At the HSE06 ΔSCF on r²SCAN+rVV10 geometries level, a surface In atom (bonded to 3 P, and to F of the adsorbate; 0.3 Å below the adsorbate-free surface's top heavy atom) beside the adsorbed product of the step WF6 → WF5* + F* on InP(110) (clean surface) (coverage 0.68 per nm²) (remark: its lab check passed, but had no case like this; its calibration, in a metal, may not carry over; the product may have lower forms) shows an In 3d5/2 core ionization energy (relative to the vacuum level of the surface with no adsorbate, calibrated using one experimental peak) of 449.16 eV.
According to PBEsol ΔSCF on r²SCAN+rVV10 geometries, a surface In atom (bonded to 5 O, and to F of the adsorbate; 0.9 Å below the adsorbate-free surface's top heavy atom) beside reacted WF6 (split into F5W (on In and O) and F (on In)) on pristine bixbyite-type In₂O₃(111) (coverage 0.56 per nm²) (remark: its lab check passed, but had no case like this; its calibration, in a metal, may not carry over; other products may be lower) has an In 3d5/2 core ionization energy (relative to the vacuum level of the surface with no adsorbate, calibrated using one experimental peak) of 449.23 eV.
At the PBEsol ΔSCF on r²SCAN+rVV10 geometries level, a surface In atom (bonded to 5 O; 3.8 Å below the adsorbate-free surface's top heavy atom) beside the adsorbed product of the step O-H* + O-AlCl2* → (O)2AlCl* + HCl (earlier: AlCl3 monomer binds at O-H and loses Cl as HCl) on a-InGaZnO₄ functionalized with OH at 6.9 groups/nm² (coverage 0.86 per nm²) (remark: its lab check passed, but had no case like this; one small patch, and a learned potential made the glass; the surface is metastable, as it has a lower form; its calibration, in a metal, may not carry over; the product may have lower forms) shows an In 3d5/2 core ionization energy (relative to the vacuum level of the surface with no adsorbate, calibrated using one experimental peak) of 449.01 eV.